Simulation summary

* non-crystalline InGaZnO4, O atom (bonded to 1 In, 1 Ga and 1 Zn; 3.00 Å from the defect) at interstitial H (charge -1; as a hydroxyl; nearest metals Ga at 2.5 Å, Ga at 2.7 Å, In at 2.7 Å, Zn at 2.7 Å and Ga at 2.8 Å): r2SCAN meta-GGA (remark: such values missed their lab check; a learned potential made the glass; it may ionize in a larger cell; metals trap two of the electrons, and in HSE06 such forms are almost never as stable as charge +1; includes a lasting rearrangement of the glass) quadrupole coupling C_Q of ¹⁷O 4.37 MHz, field-gradient asymmetry η 0.88